ωB97M-V/SMD//B3LYP-D4 with no outer waters gives [La(C$_2$H$_5$O$_7$P$_2$)(H$_2$O)$_5$] in water (distorted dodecahedral, singlet, ligand bound by 3 phosphoryl O, protonated at alcohol O and phosphoryl O; ligand, in any protonation state: 1-hydroxyethane-1,1-diphosphonate) an intrinsic atomic orbital charge on La of 1.69 e, an intrinsic atomic orbital charge on the 1-hydroxyethane-1,1-diphosphonate ligand of -2.26 e, a mean intrinsic atomic orbital charge per water ligand of 0.11 e and an intrinsic atomic orbital charge on the most positive H of 0.428 e.